Task: estimate the r2SCAN+rVV10 result for the reaction B(C2H5)3(g) + H* → B(C2H5)2* + C2H6(g) (exchange with a surface group; the molecule's C atom bonds to the surface group's H atom, and the rest of the molecule stays on the surface) at a surface N adatom on N-adatom 2×2 surface of InN(0001), covered with H (periodic surface cell, 1.30 nm²).
Answer: d(C–H) at the TS (bond formed) 1.43 angstrom, R(B-C) in the transition-state geometry, bond broken 1.86 angstrom, R(N-H) in the transition-state geometry, bond broken 1.31 angstrom and lower bound on the TS imaginary frequency 1261 cm-1